Within r²SCAN on HSE06 geometries, Ru_i in alpha-Al2O3 (space group R-3c) (charge +1, spin 1/2, about Ci symmetry, nucleus: Al with 6 O at 1.81 to 2.13 Å and 1 Ru at 2.24 Å, 2.24 Å from the atom with the most spin, mean of 2 alike) is found to have a quadrupole coupling eQVzz/h of ²⁷Al of -7.59 MHz and a net spin on the atom (in its Voronoi cell) of -0.003 electrons.

Within DD-PBE0 on HSE06 geometries, C on N's site next to Si on Al's site in wurtzite AlN (space group P63mc) (charge +1, spin 1/2, about Cs symmetry, nucleus: Al with 3 N at 1.86 to 1.87 Å and 1 C at 2.11 Å, 2.11 Å from the atom with the most spin) is found to have a quadrupole coupling eQVzz/h of ²⁷Al of 14.0 MHz and a net spin on the atom (in its Voronoi cell) of 0.076 electrons.